Co5 O8 Sb1 (C2/c), 121Sb Mössbauer spectroscopy; r2SCAN meta-GGA; chemical isomer shift of antimony with respect to InSb 6.79 mm/s; Sb Mössbauer quadrupole coupling constant e²qQ 0.81 mm/s; electric field gradient V_zz at Sb -1.85 ×10²¹ V/m²; η_Q(Sb) 0.80
Ca13 Ir2 (P-1); r2SCAN meta-GGA; average QTAIM atomic volume of Ca 32.0 Å³; average QTAIM atomic volume of Ir 73.7 Å³
Si1 Te1 (Cmc21); r2SCAN+rVV10; elastic stiffness C11 113 GPa; elastic stiffness C12 21.0 GPa; elastic stiffness C13 4.8 GPa; elastic stiffness C22 27.2 GPa; elastic stiffness C23 6.2 GPa; elastic stiffness C33 102 GPa
S7 Sb2 Ta2 (Imm2); r2SCAN+rVV10; elastic stiffness C11 124 GPa; elastic stiffness C12 23.7 GPa; elastic stiffness C13 15.7 GPa; elastic stiffness C22 94.2 GPa; elastic stiffness C23 8.7 GPa; elastic stiffness C33 14.7 GPa